DFT results

With r2SCAN+rVV10 with HSE06 band edges, we obtain for R-3m Bi2Te2Se(0001) on Pnma MoO3(100) a valence offset (film less substrate) of 3.01 eV.